Simulation summary

At the r2SCAN meta-GGA level, Cr2In [#139] (+3.6% shear strain between [100] and [001]) shows an average nearest-neighbor distance ⟨dNN⟩ of 2.485 Å, a d_min(Cr–first shell) of 2.333 Å and a distance from Cr to its farthest first-shell neighbor of 2.423 Å.
According to DFT (PBEsol), a sheet of PtSSe (+2% biaxial strain in its plane) has an electron affinity (EA) of 4.47 eV.
According to r2SCAN+rVV10, MnSbTe3 [#12] (remark: doubtful) has an average DOS within approximately ±0.2 eV of the Fermi level of 0.238 states/eV per atom.
At the DFT (PBE) level, Bi2RuAlO6 [#123] (at 8 GPa) shows an average DOS within approximately ±0.2 eV of the Fermi level of 0.328 states/eV per atom, an electron spin polarization in an energy window around EF of -15.02 % and a largest single-site spin moment (m_max) of 0.543 μ_B.